Within rev-vdW-DF2, the reaction TiCpCl3* → TiCl3* + (Cp)* on Si-terminated C54-TiSi2(111) precovered with 3.3 (Cp) per nm² (1.82 nm² of surface per periodic cell) (remark: this method missed its lab check on clean surfaces' barriers; only an estimate, as no saddle converged; the clean surface's cell may differ in width) is found to have a transition-state destabilisation relative to the clean surface, both energies referenced to the gas (positive = less stable) of 1.64 eV.

the W (701) surface (space group Im-3m, No. 229) (vicinal to (100), no surface reconstruction) was studied in RPBE on rescaled PBEsol geometries (remark: not checked against measurements), where its work function equals 3.93 eV. Measurements on W (bcc, Im-3m) find a work function of 4.5 eV.

cubic BN (F-43m) with O on 6.25% of the N sites (5.3×10²¹ cm⁻³) (periodic array of neutral dopants, at the undoped r2SCAN lattice, no spin-orbit coupling) was studied in LAK on r2SCAN geometries (remark: not checked against measurements), where its ΔE<sub>VBM</sub> (doped minus undoped, host cores aligned) equals -0.233 eV, its Bloch spectral weight of the VB edge equals 98 %, its oxygen character of the valence band edge equals 3.8 %, its change in CBM energy due to doping, with the host atom cores as reference equals -0.229 eV, its Bloch spectral weight of the CB edge equals 98 % and its projection of the CBM state onto O equals 3.2 %.

The Zn<sub>Al</sub>–Zn<sub>Al</sub> pair in 2H-AlN (charge +1, spin 3/2, about Cs symmetry, nucleus: N with 3 Al at 1.87 to 1.91 Å and 1 Zn at 1.98 Å, 3.26 Å from the atom with the most spin, mean of 2 alike) was studied in DFT-HSE06, where its ¹⁴N isotropic hyperfine coupling constant equals 3.03 MHz, its axial part b of the ¹⁴N hyperfine interaction (A∥ = a<sub>iso</sub> + 2b) equals 3.73 MHz, its e²Qq/h (¹⁴N) equals 2.38 MHz, its quadrupole asymmetry parameter equals 0.19, its integrated spin magnetization in the atom's Voronoi volume equals 0.247 electrons and its s-orbital spin population in the atom's PAW sphere equals 0.007 electrons.

Within DFT-r2SCAN, the MoP (10-11) surface (space group P-6m2, No. 187) (WC structure type, 16.8 Å relaxed slab, surface cell 1×1, cleavage spacing 1.75 Å, Mo/P terminated faces, at the P-terminated surface the Mo atom lying 2.50 Å below the outermost atom) (remark: r2SCAN probably overstates the clean faces' magnetism) is found to have a z − z<sub>bulk</sub> (z along the outward surface normal) of 0.01 Å, an in-plane displacement from the bulk position of 0.00 Å, a Bader charge of 0.80 e, a d<sub>min</sub>(Mo-P) of 2.446 Å and an atomic magnetic moment of 0.12 μ_B.

Within transition-state theory with Eckart tunneling on r2SCAN-D4//ωB97X-D3(BJ), the gas-phase abstraction Ir(EtCp)(CO)2 + NH2 → Ir(cyclo[C(CHCH3)CHCHCHCH])(CO)2 + NH3 (remark: not checked against measurements) is found to have a log10 rate constant (cm3 molecule-1 s-1, 100 °C, high-P limit) of -13.2, a log10 rate constant (cm3 molecule-1 s-1, 200 °C, high-P limit) of -13.2, a log10 rate constant (cm3 molecule-1 s-1, 300 °C, high-P limit) of -13.2 and a log10 rate constant (cm3 molecule-1 s-1, 400 °C, high-P limit) of -13.1.

Within RPBE//rev-vdW-DF2, the reaction Ir(CH2CHCH2)(CH2CCH2)* → Ir(CH2CHCH2)* + CH2CCH2* on Si-terminated IrSi(011) (axes b < a < c) precovered with 15.3 Si per nm² (1.57 nm² of surface per periodic cell) (remark: the surface itself rearranges; the saddle has no imaginary mode on a rigid slab; the layer is metastable; the saddle is mainly another motion than the bond's breaking) is found to have an activation energy from the adsorbed reactant of 0.77 eV.

the reaction Hf(NH2)F4* → Hf(HF)(NH)F3* on Hf/N-terminated HfN(100) was studied in optB88-vdW//rev-vdW-DF2 (remark: this method puts whole depositions too far uphill), where its reaction energy for separately adsorbed reactants and products equals 2.29 eV.

Within rev-vdW-DF2, the band of the Si-H stretch of SiH2 bonded to N and O (the lower in wavenumber of 2 such; one mode per cell) at the reacting site before the step O-SiH2(NEt2)* + H2O → O-SiH2(OH)* + HNEt2 (earlier: SiH2(NEt2)2 binds at O-H and loses NEt2 as HNEt2) on amorphous InGaZnO<sub>4</sub> with 6.9 OH/nm² (cell covering 1.2 square nanometres) (remark: one small patch, and a learned potential made the glass) is found to have an avg. bond length (stretching bonds) of 1.507 Å.

Within r2SCAN+rVV10//rev-vdW-DF2, CH<sub>2</sub> adsorbed on Ir(111) already carrying 7.8 Cl adatoms per square nanometre (1.03 nm² of surface per periodic cell) (remark: the same calculation in rev-vdW-DF2 missed its lab check on clean surfaces; the layer rearranges into a higher form than its reference, and a lower one may exist; the search may have missed a lower arrangement of the layer) is found to have an E<sub>f</sub> (vs. CH<sub>4</sub>(g), H<sub>2</sub>(g)) of 1.47 eV.

The reaction Se-Se + H2S → Se-SH + H-Se of one molecule with one Se-Se bond in amorphous GeSe2 (at one 2.35 Å bond picked as typical, with the attacked Se bonded to 1 Se and 1 Ge, and the leaving Se to 1 Se and 1 Ge at an angle of 94° to the bond) was studied in PBE0-D3(BJ) on r2SCAN+rVV10 geometries (remark: a learned potential made the glass; the highest of 2 saddles; leaves out any barrier to the bond's final parting; a higher saddle may lie on the way), where its calculated zone-centre energy gap of the cell at the reaction's saddle point equals 2.42 eV.

Within HISS, W<sub>i</sub> in zinc-blende GaAs (space group F-43m, No. 216) (μ<sub>tot</sub>(q = +2) = 2 μB, μ<sub>tot</sub>(q = +1) = 1 μB) (remark: such values missed their lab check) is found to have a PL FWHM (0 K, electron capture, initial charge +2) of 0.12 eV and a luminescence band width at 0 K for capture of a hole by the defect with charge +1 of 0.13 eV.

Within DFT-r2SCAN, an O atom (neighbours Ga at 1.81 Å (which has 3 O), Ga at 1.88 Å (4 O), Ga at 2.07 Å (4 O); 1.85 Å from the defect) at an O vacancy holding one H (charge 0; as H on metal; the missing O was bonded to 1 In and 2 Ga; nearest metals Ga at 1.7 Å, In at 2.2 Å, Ga at 2.4 Å, Ga at 3.4 Å and Ga at 3.8 Å) in amorphous 2:3:1 indium-gallium-zinc oxide (remark: a learned potential made the glass; this form is never the stable one in HSE06) is found to have a s-orbital spin population in the atom's PAW sphere of 0.006 electrons and a spin-up minus spin-down p occupancy of the atom's PAW sphere of 0.063 electrons.

H<sub>3</sub>O⁺-assisted hydrolysis of Si(OSiH<sub>3</sub>)(OH)<sub>2</sub>–OSiH<sub>3</sub> (a cluster mimicking SiO<sub>2</sub>) at the Si–O bond in water (etchant at 1 mol/L, no additional explicit waters, associative path) was studied in DLPNO-CCSD(T)/CBS//B3LYP-D4 plus ωB97M-V/SMD solvation (remark: this method missed its lab check; with so few waters the barrier may be far off), where its maximum Gibbs energy rise from the reactants or any minimum to a later transition state at 25 °C equals 78.4 kJ/mol and its log10 of the Eyring rate constant per bond (s⁻¹) at 25 °C and 1 M etchant equals -0.9.

Within optB88-vdW//rev-vdW-DF2, the elementary step Ta(CH<sub>3</sub>O)<sub>5</sub>(NH<sub>3</sub>)* → Ta(CH<sub>3</sub>O)<sub>5</sub>(NH<sub>2</sub>)* + H* on the N-terminated (10-11) surface of ε-phase TaN (remark: this method puts whole depositions too far uphill) is found to have a reaction energy for separately adsorbed reactants and products of -0.45 eV.

The band of the antisymmetric Hf-Cl stretch of Cl bonded to Hf (mixed with the antisymmetric In-O stretch of OH bonded to three In; the lower in wavenumber of 2 such; one mode per cell) at the reacting site after the step O-H* + HfCl4 → O-HfCl3* + HCl on hydroxylated (111) surface of bixbyite In<sub>2</sub>O<sub>3</sub> with a bridging OH density of 3.4 nm⁻² (cell covering 1.8 square nanometres) was studied in rev-vdW-DF2 (remark: the product may have lower forms), where its avg. bond length (stretching bonds) equals 2.435 Å.

Within RPBE on rescaled r2SCAN geometries, a free-standing (100) nanofilm (thickness 1.1 nm) of CoSi (space group P2<sub>1</sub>3, No. 198) (20 atomic layers, both surfaces ending in Co/Si, truncated 0.87 Å above the next Co/Si layer, ordered top-side N adsorbate layer, 5.2 × 10¹⁴ atoms/cm²) (remark: functionals differ widely on its moments) is found to have a DOS at E<sub>F</sub> per conductor atom of 0.502 states/(eV atom).

Mode I cleavage on (100) in Ni<sub>3</sub>Si (space group Pm-3m, No. 221) (L1₂-ordered) was studied in DFT-r2SCAN (remark: this method missed its lab check; r2SCAN probably overstates the clean faces' magnetism; leaves out plastic flow and lattice trapping), where its minimum Griffith mode-I fracture toughness over crack-front directions equals 1.31 MPa m^0.5 and its mode I critical stress intensity factor from the Griffith criterion, maximized over crack-front directions equals 1.33 MPa m^0.5.

An N atom (bonded to H and 2 C, and to Al of the surface) of intact adsorbed HNMe2 on bare, unpassivated amorphous Al<sub>2</sub>O<sub>3</sub> (θ = 0.90 nm⁻²) was studied in r2SCAN ΔSCF on r2SCAN+rVV10 geometries (remark: not checked against measurements; one small patch, and a learned potential made the glass), where its N 1s core-level binding energy shift relative to N bonded to H and 2 C in HNMe2 vapor equals 1.97 eV, its initial-state part of the N 1s shift (relative to N bonded to H and 2 C in gaseous HNMe2) equals 3.03 eV and its final-state (screening) part of the N 1s shift (relative to N bonded to H and 2 C in gaseous HNMe2) equals -1.06 eV.

Within DFT-PBEsol, CaTiO<sub>3</sub> perovskite (1 In replacing Ti, 1 H interstitial, 8-f.u. cell) (most favorable arrangement found, cell and ions relaxed, space group P1, referred to pseudo-cubic axes a ≤ b ≤ c) (remark: not checked against measurements; includes local shifts around the defects) is found to have an average polar shift of Ti in the a direction of 0.011 Å, a mean Ti polar displacement ⟨u<sub>b</sub>⟩ of 0.001 Å and a mean Ti polar displacement ⟨u<sub>c</sub>⟩ of 0.102 Å.

P on Ge's site next to Sb on Ge's site in diamond-cubic Ge (space group Fd-3m) (net spin 1 μB at charge +1 and 0 μB at charge 0) was studied in HISS (remark: one charge is never the lowest (negative U); it has rearranged away from the named sites; the pair isn't bound at some charges; one vibration describes it poorly; from an extrapolated curve; such barriers missed their lab check, and real ones can be far lower), where its classical electron capture barrier at charge +1 from the configuration coordinate diagram equals 0.01 eV, its E<sub>b</sub> (Marcus), electron capture, q = +1 equals 0.00 eV and its activation barrier for capture of a hole at charge 0, Marcus model equals 0.00 eV.

Within DFT-HSE06, Au on Si's site next to In on Si's site in diamond cubic Si (space group Fd-3m) (charge -1, spin 1/2, about Cs symmetry, nucleus: Si with 3 Si at 2.32 to 2.35 Å and 1 Au at 2.35 Å, 4.13 Å from the atom with the most spin) (remark: rough, as it's sensitive to the k-mesh; the isotropic part lacks core polarization) is found to have an isotropic part of the ²⁹Si hyperfine tensor of 25.1 MHz and a silicon-29 dipolar hyperfine coupling constant (A∥ − A<sub>iso</sub>)/2 of 1.15 MHz.

Within r2SCAN-D4/SMD//B3LYP-D4, the aqueous cleavage of the Si-O bond of Si-OH at a corner of the cage Si4O6, whose other corners bear H (a cluster model of SiO2) by F⁻ (3 further explicit waters, etchant at 1 mol/L, associative path) (remark: this method missed its lab check) is found to have a Gibbs free energy change for forming the intermediate adduct from the separated reactants at 25 °C of -4.8 kJ/mol, a G<sub>rel</sub> of transition state 2 (H transfer and Si–O bond rupture, 25 °C, zero at the isolated reactants) of 100.3 kJ/mol and a ΔG(separated reactants → product complex) at 25 °C of 97.1 kJ/mol.

Nb ad-cluster of 5 atoms on Pt(111) (most stable 3D or vertical isomer) was studied in r2SCAN+rVV10 (remark: the program warned about an electronic state), where its min. d(Nb–Nb), intracluster equals 2.57 Å, its shortest bond length to surface Pt equals 2.54 Å, its cluster charge by Bader (QTAIM) partitioning equals 3.50 e, its Hirshfeld-partitioned net spin moment on the supported cluster equals 1.8 μ_B and its adhesion energy relative to the free cluster frozen in its supported geometry (positive = bound) equals 18.33 eV.